[r2SCAN+rVV10] clean Cu(111), bis(ethylcyclopentadienyl)ruthenium adsorbed on a full inhibitor layer of 2,2,6,6-tetramethyl-3,5-heptanedione (enol) (bound by Hthd → C11H19O2* + ½ H2; 1.3 per nm²), slab cell with a surface area of 1.48 nm² (remark: not checked against measurements; the inhibitors move aside, over an unknown barrier): adsorption energy for molecular (undissociated) adsorption, negative if favorable = -0.76 eV
[optB88-vdW//r2SCAN+rVV10] bare W(110), tetrakis(tert-butoxo)hafnium adsorbed on a full inhibitor layer of butylphosphonic acid (bound by BuPO3H2 → PC4H10O3* + ½ H2; 5.4 per nm²), less one molecule per cell,, 1.48 nm² cell (remark: not checked against measurements; the reference layer relaxed to a lower form): adsorption energy for molecular (undissociated) adsorption, negative if favorable = -1.14 eV
[rev-vdW-DF2//r2SCAN+rVV10] clean Ru(0001), RuO4 adsorbed on a full inhibitor layer of butanal (bound by butanal → C4H7O* + ½ H2; 3.8 per nm²), less one molecule per cell,, slab cell with a surface area of 1.57 nm² (remark: not checked against measurements; its electronic state is in doubt): adsorption energy for molecular (undissociated) adsorption, negative if favorable = -3.72 eV
[HSE06-D3(BJ)//r2SCAN+rVV10] a-SiO₂ with an OH site density of 4.1 sites/nm², HfI4 adsorbed on a full inhibitor layer of bis(dimethylamino)dimethylsilane (bound by SiMe2(NMe2)2 + H* → SiC4H12N* + C2H7N; 2.1 per nm²), slab cell with a surface area of 1.45 nm² (remark: not checked against measurements; one patch of a glass that a learned potential made; the slab has a lower form): adsorption energy for molecular (undissociated) adsorption, negative if favorable = -0.94 eV
[rev-vdW-DF2//r2SCAN+rVV10] bare TiN(100) slab, tricarbonyl(trimethylenemethane)ruthenium adsorbed on a full inhibitor layer of ethanol (bound by EtOH → C2H5O* + ½ H2; 6.7 per nm²), less one molecule per cell,, slab cell with a surface area of 1.78 nm² (remark: not checked against measurements): adsorption energy for molecular (undissociated) adsorption, negative if favorable = -0.50 eV
[ωB97M-V//r2SCAN+rVV10] F-terminated amorphous HfO₂ (6.7 F nm⁻²), butanethiol adsorbed, slab cell with a surface area of 1.19 nm² (remark: not checked against measurements; includes a rearrangement of the surface; one patch of a glass that a learned potential made; the slab has a lower form): adsorption energy for molecular (undissociated) adsorption, negative if favorable = -1.39 eV
[rev-vdW-DF2//r2SCAN+rVV10] a-Al₂O₃ with an OH site density of 7.2 sites/nm², MoO2Cl2 adsorbed on a full inhibitor layer of ethanethiol (bound by EtSH + OH* → C2H5S* + H2O; 4.5 per nm²), slab cell with a surface area of 1.11 nm² (remark: not checked against measurements; one patch of a glass that a learned potential made; the slab has a lower form): adsorption energy for molecular (undissociated) adsorption, negative if favorable = -0.83 eV
[HSE06-D3(BJ)//r2SCAN+rVV10] adsorbate-free Si(100) with p(2×2) dimer buckling, (tert-butyl)phosphine adsorbed, slab cell with a surface area of 1.18 nm² (remark: not checked against measurements): adsorption energy for molecular (undissociated) adsorption, negative if favorable = -2.00 eV
[optB88-vdW//r2SCAN+rVV10] bare Mo(110), Mo(CO)6 adsorbed on a full inhibitor layer of methanethiol (bound by MeSH → CH3S* + ½ H2; 7.8 per nm²), less one molecule per cell,, 1.54 nm² cell (remark: not checked against measurements): adsorption energy for molecular (undissociated) adsorption, negative if favorable = -0.61 eV
[r2SCAN+rVV10] Si0.5Ge0.5(100)-(2×1), with one Cl on each dimer atom, Si2H6 adsorbed, 1.22 nm² cell (remark: not checked against measurements; a lower, reacted state exists; one random arrangement of the alloy): adsorption energy for molecular (undissociated) adsorption, negative if favorable = -0.23 eV
[rev-vdW-DF2//r2SCAN+rVV10] Cu₂O(100) with a bridging OH density of 5.6 nm⁻², as a model of the native oxide on Cu, TiCl4 adsorbed, slab cell with a surface area of 1.43 nm² (remark: not checked against measurements; includes a rearrangement of the surface): adsorption energy for molecular (undissociated) adsorption, negative if favorable = -0.93 eV
[optB88-vdW//r2SCAN+rVV10] amorphous Si₂N₂O slab bearing NH₂ (1.7 nm⁻²), OH (3.4 nm⁻²) and NH (3.4 nm⁻²), MoOCl4 adsorbed, slab cell with a surface area of 1.18 nm² (remark: not checked against measurements; one patch of a glass that a learned potential made; the slab has a lower form): adsorption energy for molecular (undissociated) adsorption, negative if favorable = -1.21 eV